DFT results

[a test of r²SCAN+U's magnetic order (no splitting calculated)] Mn2TiO5 (space group Cc) (remark: not an altermagnet): HSE06-calculated average altermagnetic (AM) splitting of opposite-spin bands = 0.000 eV
[r²SCAN] CoNiB (space group Fmmm), (131) facet: surface energy γ = 2.48 J m-2
[r²SCAN+rVV10] ZrCoNi2P (space group Pmm2): crystal density = 7.64 g cm⁻³, energy above the lowest-energy combination of other phases = 42 meV atom⁻¹, atomisation energy per atom = 5.60 eV atom⁻¹, DOS(EF) = 0.69 per eV per atom
[GGA-PBEsol] B20 MnSi: heat of formation = -0.53 eV atom⁻¹; vs observed: formation enthalpy -60.7 kJ/mol (298 K)